First-principles data

Calculations on rhombohedral BiCd2AcO6 (R3) ((0001) biaxial strain, ε∥ = -3.6%, ε⊥ = 0) with MGGAC yield an effective mass of electrons of 0.32 m₀.
With r2SCAN+D3(BJ), we obtain for monoclinic C24H16 (P21) (remark: doubtful: the cell isn't fully relaxed) an effective mass of electrons of 3.73 m₀.
With LDA, we obtain for rhombohedral Sc2SnSe4 (R-3m) an effective mass of electrons of 1.17 m₀.
With r2SCAN, we obtain for monoclinic BiFeTe (P21/c) (remark: doubtful) an effective mass of electrons of 2.24 m₀.
With HSE06, we obtain for In2Ga3P5 (Imm2) (-1.6% biaxial strain in the (100) plane) an effective mass of electrons of 0.36 m₀.
Calculations on tetragonal Cd3Be2SSe4 (I-4m2) ((001) in-plane biaxial strain of +3%) with r2SCAN yield an effective mass of electrons of 0.16 m₀.
Calculations on tetragonal NaK2GeOF5 (I4mm) with r2SCAN yield an effective mass of electrons of 0.59 m₀.
With WC, we obtain for orthorhombic ZnPb2S2Se (Cmc21) ((001) in-plane biaxial strain of -0.5%) an effective mass of electrons of 0.37 m₀.